Computed values

compound & space group & system & experimental value & functional & result \\
\hline
GeO₅W & No. 38 & - & - & PBEsol & density of states N(E) averaged over approximately EF ± 0.2 eV 0.119 states/eV per atom \\
BaBiHg & No. 187 & - & - & LDA & density of states N(E) averaged over approximately EF ± 0.2 eV 0.879 states/eV per atom; mean Fermi velocity ⟨vF⟩ 3.631 10⁵ m/s \\
NiO & - & sheet, +2.4% uniaxial strain in its plane, at right angles to a shortest lattice vector, other dimensions held & - & RPBE & density of states N(E) averaged over approximately EF ± 0.2 eV 0.646 states/eV per atom; spin polarisation in the vicinity of the Fermi level -52.37 %; highest spin magnetic moment among all atomic sites 1.061 μB; strain energy Es 7.574 meV per atom; 2D uniaxial stress σ (positive in tension) 2.469 N/m \\
AuSbSn₈ & No. 21 & +1.5% biaxial strain in the (001) plane & - & PBE & density of states N(E) averaged over approximately EF ± 0.2 eV 0.491 states/eV per atom; strain energy Es 2.395 meV per atom; mean in-plane stress (negative in compression) 0.884 GPa \\
AlNSn₃ & No. 221 & - & - & optB88-vdW & density of states N(E) averaged over approximately EF ± 0.2 eV 0.494 states/eV per atom \\
AlB₃P₂Sb₂ & No. 38 & +1.8% shear strain between [100] and [010] & - & PBE & density of states N(E) averaged over approximately EF ± 0.2 eV 0.167 states/eV per atom; strain energy Es 0.726 meV per atom; shear stress τ 0.761 GPa \\
CoFe & No. 65 & - & CoFe (ordered CsCl type, Pm-3m): ordered moment 3.05 μB (for Fe, approximate) & PBEsol & density of states N(E) averaged over approximately EF ± 0.2 eV 0.912 states/eV per atom; mean Fermi velocity ⟨vF⟩ 3.554 10⁵ m/s; spin polarisation in the vicinity of the Fermi level -62.33 %; highest spin magnetic moment among all atomic sites 2.529 μB \\
Cu₃NiRu & No. 107 & -2.4% biaxial strain in the (110) plane, other dimensions held & - & PBEsol & density of states N(E) averaged over approximately EF ± 0.2 eV 0.941 states/eV per atom; strain energy Es 20.37 meV per atom; mean in-plane stress (negative in compression) -12.11 GPa \\
O₂PbTeTi & No. 107 & - & - & PBE+SOC & density of states N(E) averaged over approximately EF ± 0.2 eV 0.300 states/eV per atom \\
NiSi & Pmmn & at 8 GPa & - & PBE & density of states N(E) averaged over approximately EF ± 0.2 eV 0.272 states/eV per atom; mean Fermi velocity ⟨vF⟩ 5.787 10⁵ m/s \\
Al₃PtRu₄Ti₂ & No. 160 & -1.5% uniaxial strain along [0001] & - & r2SCAN+rVV10 & density of states N(E) averaged over approximately EF ± 0.2 eV 0.321 states/eV per atom; strain energy Es 3.104 meV per atom; uniaxial stress σ (positive in tension) -4.777 GPa \\
Ge₃SiTi₂ & No. 5 & +1% uniaxial strain along [001], other dimensions held & - & PBE & density of states N(E) averaged over approximately EF ± 0.2 eV 0.378 states/eV per atom; strain energy Es 1.105 meV per atom; uniaxial stress σ (positive in tension) 2.781 GPa \\
Ge₂NiPt & No. 26 & +2% uniaxial strain along [001], other dimensions held & - & PBE & density of states N(E) averaged over approximately EF ± 0.2 eV 0.311 states/eV per atom; strain energy Es 3.700 meV per atom; uniaxial stress σ (positive in tension) 3.866 GPa \\
Se₄SnV & No. 164 & - & - & LDA & density of states N(E) averaged over approximately EF ± 0.2 eV 0.465 states/eV per atom; spin polarisation in the vicinity of the Fermi level 60.85 %; highest spin magnetic moment among all atomic sites 1.179 μB \\
Ni4MgSi & P-6m2 & - & - & PBE & density of states N(E) averaged over approximately EF ± 0.2 eV 0.623 states/eV per atom \\
Nb₂ReV & No. 10 & +2% uniaxial strain along [010] & - & PBEsol & density of states N(E) averaged over approximately EF ± 0.2 eV 0.766 states/eV per atom; mean Fermi velocity ⟨vF⟩ 4.894 10⁵ m/s; strain energy Es 4.199 meV per atom; uniaxial stress σ (positive in tension) 4.139 GPa \\
Hf₄N₃ & No. 139 & +1% biaxial strain in the (001) plane, other dimensions held & - & PBEsol & density of states N(E) averaged over approximately EF ± 0.2 eV 0.446 states/eV per atom; strain energy Es 4.647 meV per atom; mean in-plane stress (negative in compression) 5.551 GPa \\
delta-tungsten mononitride & No. 187 & -1.6% biaxial strain in the (0001) plane & - & PBE+SOC & density of states N(E) averaged over approximately EF ± 0.2 eV 0.509 states/eV per atom; mean Fermi velocity ⟨vF⟩ 6.869 10⁵ m/s \\
RuNi2Cu2 & C2/m & +3% biaxial strain in the (100) plane, other dimensions held & - & PBEsol & density of states N(E) averaged over approximately EF ± 0.2 eV 1.094 states/eV per atom; spin polarisation in the vicinity of the Fermi level -23.16 %; highest spin magnetic moment among all atomic sites 1.063 μB; mean in-plane stress (negative in compression) 11.66 GPa \\
P₄Rh & No. 71 & - & - & PBE+D3(BJ) & density of states N(E) averaged over approximately EF ± 0.2 eV 0.325 states/eV per atom \\
Au₃Ga₃Sn₂ & No. 25 & - & - & PBEsol & density of states N(E) averaged over approximately EF ± 0.2 eV 0.473 states/eV per atom \\
hcp titanium & - & - & - & WC & density of states N(E) averaged over approximately EF ± 0.2 eV 1.062 states/eV per atom; mean Fermi velocity ⟨vF⟩ 2.775 10⁵ m/s; ΔE vs. BCC -96.55 meV per atom \\
Hf2AuAl3 & R-3m & +2.4% biaxial strain in the (11-20) plane & - & revTPSS & density of states N(E) averaged over approximately EF ± 0.2 eV 0.686 states/eV per atom \\
Co₃Fe₂Ni₃ & No. 99 & - & - & PBE & density of states N(E) averaged over approximately EF ± 0.2 eV 0.763 states/eV per atom; spin polarisation in the vicinity of the Fermi level -57.14 %; highest spin magnetic moment among all atomic sites 2.678 μB \\